According to r²SCAN-D4//ωB97X-D3(BJ), the gas-phase dissociative electron attachment e⁻ + AlH2(OtBu) → AlH2 + OtBu⁻ (remark: not checked against measurements) has a 0 K thermochemical limit for the reaction of 3.03 eV.
According to ωB97M-V//ωB97X-D3(BJ), the fragmentation of gaseous Si(SiCl3) into Si⁻ and SiCl3 upon electron attachment (remark: not checked against measurements) has a 0 K thermochemical limit for the reaction of 1.52 eV.
At the r²SCAN-D4//ωB97X-D3(BJ) level, the gas-phase dissociative electron attachment e⁻ + MoO(OMe)2 → MoO(OMe)⁻ + OCH3 (remark: not checked against measurements; a ground state's spin is unsure) shows a 0 K thermochemical limit for the reaction of 2.88 eV.
According to r²SCAN-D4//ωB97X-D3(BJ), the gas-phase dissociative ionization e⁻ + i-C3F7OCH3 → CF3CF(O)CF3⁺ (rearranged) + CH3 + 2 e⁻ (parent molecule: heptafluoroisopropyl methyl ether) has a 0 K thermochemical limit for the reaction of 11.31 eV.
At the B2GP-PLYP-D3(BJ)//ωB97X-D3(BJ) level, the gas-phase dissociative ionization e⁻ + LaMe2(OH) → LaMe2 + OH⁺ + 2 e⁻ (remark: not checked against measurements) shows a 0 K thermochemical limit for the reaction of 18.18 eV.
At the B2GP-PLYP-D3(BJ)//ωB97X-D3(BJ) level, the gas-phase dissociative ionization e⁻ + C5F10O → i-C3F7⁺ + CF3CO + 2 e⁻ (parent molecule: perfluoro(3-methyl-2-butanone)) (remark: this method's mean absolute error is over its lab check's limit) shows a 0 K thermochemical limit for the reaction of 13.23 eV.
According to r²SCAN-D4//ωB97X-D3(BJ), the gas-phase dissociative ionization e⁻ + VO(OiPr)3 → VO(OiPr)2 + OiPr⁺ (rearranged) + 2 e⁻ (remark: not checked against measurements) has a 0 K thermochemical limit for the reaction of 9.61 eV.
According to ωB97M-V//ωB97X-D3(BJ), the gas-phase dissociative electron attachment e⁻ + tBuF → CH3CF(CH2)CH3 + H⁻ (parent molecule: tert-butyl fluoride) (remark: not checked against measurements) has a 0 K thermochemical limit for the reaction of 3.62 eV.